At the Boltzmann equation in r2SCAN+U level, NiMnB₂O₆ (R3̄) (temperature: 300) shows an average frequency-normalised phonon broadening at 300 K from r2SCAN+U Boltzmann transport calculations of 0.78 % and a proportion of κ_lat due to intermode phonon tunnelling at 300 K (Boltzmann transport, r²SCAN+U) of 1.18 %.
At the G0W0 from r2SCAN level, In2Ga2Te3 (R-3m) (start: r²SCAN) shows an inelastic lifetime τ of 2 eV electrons in the G0W0 approximation of 10.0 fs, an electron inelastic mean free path λ at 2 eV in the G0W0 approximation of 6.9 nm, an inelastic lifetime τ of 2 eV holes in the G0W0 approximation of 8.2 fs, a G0W0 hole inelastic mean free path at 2 eV of 5.3 nm and an electron inelastic mean free path λ at 5 eV in the G0W0 approximation of 2.0 nm.
According to r2SCAN+U, Al₂MnGeO₆ (R3) has a max. atomic moment of 4.10 μ_B and an energy of the lowest non-ferromagnetic order relative to the ferromagnetic state of -5.1 meV per magnetic atom.
According to r²SCAN, VBO₄ (I4₁/amd) (temperature: 300) has a κL,c(300 K) from DFT (r2SCAN) + phonon BTE of 45.41 W m⁻¹ K⁻¹.
According to r²SCAN, a (001)-oriented surface of Ca₃Sc₄O₈ (calcium scandium oxide) (C2/m) has a specific surface energy of 1.00 J m⁻².
According to r²SCAN, BeAl₂SnP₄ (beryllium aluminum tin phosphide) (I4̄) has a compression modulus of 84 GPa.
At the r²SCAN level, La₂ZnO₄ (lanthanum zinc oxide) (Pnma) shows a compression modulus of 94 GPa.
At the r²SCAN level, Ge₂As₂S₇ (Pc) shows a formation enthalpy of -0.26 eV atom⁻¹.
According to r²SCAN, KSrBiTeO6 (Pc) has a D_calc of 6.35 g/cm3 and an energy of cohesion of 4.23 eV atom⁻¹.
At the r2SCAN+rVV10 level, MgZnSb4 (P21/c) shows a formation enthalpy of -0.09 eV atom⁻¹.
According to r2SCAN+rVV10, the (001) surface of (NO)(BF4) (P212121) has an ionization energy of 9.57 eV.
According to HSE, Be₄O₇Se (P1) has a calculated band-gap energy of 5.70 eV.